hexagonal MnTiGe (P$\bar{6}$2m) | DFT-r2SCAN | shear modulus: 75.7 GPa | Young modulus: 186 GPa | Poisson coefficient: 0.23 | crystallographic density D$_{x}$: 6.37 g/cc | K: 114 GPa | elastic anisotropy index Aᵁ: 0.37
tetragonal SnRb$_{2}$BrCl$_{5}$ (I4mm) | r²SCAN+SOC | valence-band spin-splitting energy: 0.00 meV | CB spin splitting: 0.00 meV